First-principles data

a single interstitial Zn atom in a-Ga$_{2}$O$_{3}$ (charge +2, mean over cells' lowest sites) was studied in r²SCAN (remark: this method missed its lab check; a learned potential made the glass), where its d$_{min}$(Zn–X), X = any neighbouring atom equals 1.92 Å. Zn on Ga's site at the Ga core of the 90° Shockley partial in GaSb [F-43m] (Burgers vector 1/6⟨112⟩, line along ⟨110⟩, glide plane (111), core structure: glide set, with the double-period reconstruction, one defect per 17.3 Å of line) was studied in r²SCAN, where its shortest interatomic distance to Zn at the core in charge state -1 equals 2.65 Å, its Löwdin atomic charge of Zn at the dislocation core (defect charge state -1) equals 1.15 e, its distance from the dislocation core center to the most stable site, q = -1 equals 3.3 Å and its excess Voronoi volume, in the undecorated dislocation core, of the lowest-energy site for defect charge -1 equals 6.4 %.